{"compound": "GaHg2CuS4", "space_group": "I-42m, #121", "method": "DFT-PBEsol", "bulk modulus [GPa]": 72}
{"compound": "Al7P2AsSb4", "space_group": "R3m, #160", "method": "DFT-r2SCAN", "remark": "without LO-TO splitting", "highest phonon wavenumber at q = 0 (without LO–TO splitting) [cm⁻¹]": 439}
{"compound": "Ag2MnPbTe4", "space_group": "I-42m", "method": "DFT-r2SCAN", "remark": "without LO-TO splitting", "highest phonon wavenumber at q = 0 (without LO–TO splitting) [cm⁻¹]": 203}
{"compound": "rhombohedral CaC6", "method": "PET-OMat-S (machine-learned potential)", "volume [Å^3/atom]": 10.6}
{"compound": "Na2SrPbCl6", "space_group": "R3", "system": "+3.38% shear strain between [11-20] and [1-100]", "method": "DFT-r2SCAN", "calculated energy band gap [eV]": 4.78}
{"compound": "SnZn2SiAs4", "space_group": "I-42m, #121", "system": "external pressure of 0.5 GPa", "method": "DFT-HSE06", "remark": "without LO-TO splitting", "highest phonon wavenumber at q = 0 (without LO–TO splitting) [cm⁻¹]": 419}
{"compound": "Pt10RhIr", "space_group": "I4/mmm, #139", "method": "r²SCAN+SOC", "near-Fermi-level density of states (DOS, window half-width ≈ 0.4 eV) [states/eV per atom]": 1.350}
{"compound": "Au2RhLu", "space_group": "P4/mmm, #123", "method": "HISS", "volume [Å^3/atom]": 17.5}
{"compound": "Fr4Au4Se3S", "space_group": "Imm2", "method": "DFT-r2SCAN", "volume [Å^3/atom]": 38.0}
{"compound": "MgBa", "space_group": "Cmcm, #63", "method": "DFT-HSE06", "remark": "doubtful: it relaxed to a cell whose proportions differ from the given one's by over 8%", "calculated energy band gap [eV]": 0.00}
{"compound": "AlZn2AgS3O", "space_group": "Cm, #8", "method": "DFT-PBEsol", "remark": "doubtful", "average high-frequency dielectric constant": 6.155, "directionally averaged long-wavelength refractive index": 2.481}
{"compound": "chalcopyrite zinc silicon arsenide", "space_group": "I-42d, #122", "system": "external pressure of 0.5 GPa", "method": "DFT-PBEsol", "lowest Γ-point phonon frequency excluding acoustic modes (imaginary reported as negative) [cm⁻¹]": 71.44}
{"compound": "AuTi2As3", "space_group": "P-4m2", "method": "rSCAN", "calculated energy band gap [eV]": 0.00}
{"compound": "In3AuP2Te2", "space_group": "P-4m2, #115", "method": "DFT-PBEsol", "elastic stiffness c44 [GPa]": 27.63, "VRH Poisson's ratio": 0.342, "longitudinal wave speed cL in a polycrystal [km/s]": 3.701, "transverse elastic wave velocity in the polycrystal [km/s]": 1.816, "θD from the mean sound velocity [K]": 197.9}
{"compound": "KCuH2", "space_group": "C2/m", "method": "DFT-r2SCAN", "lowest Γ-point phonon frequency excluding acoustic modes (imaginary reported as negative) [cm⁻¹]": 63.87}
{"compound": "bismuth niobate (BiNbO4)", "space_group": "I41/amd, #141", "method": "MS1", "formation energy per atom [eV atom⁻¹]": -2.10}